Computed values

* Hf2S3Se (space group P21/m), sheet, 2 layers: HSE06+D3 cleavage energy 0.25 J/m2
* At (space group Cmce), 2D form, 4 monolayers: r2SCAN+D3(BJ)-ATM cleavage energy 0.22 J/m2
* orthorhombic GeS (space group Pnma), sheet, 1 layer: r2SCAN+rVV10 cleavage energy 0.47 J/m2
* SnTaVS6 (space group Cm), sheet, 2 layers: rev-vdW-DF2 cleavage energy 0.38 J/m2
* V2Sn3S10 (space group C2/m), sheet, 2 layers: r2SCAN+D3(BJ) cleavage energy 0.35 J/m2
* HPbOI (space group C2/m), sheet, 3 layers: r2SCAN+rVV10 cleavage energy 0.48 J/m2
* Ga1 In1 Se1 Te1 (space group P3m1), 2D form, 3 monolayers: r2SCAN+D3(BJ) cleavage energy 0.28 J/m2
* CdI2-type SiS2, 2D form, 2 monolayers: LDA cleavage energy 0.15 J/m2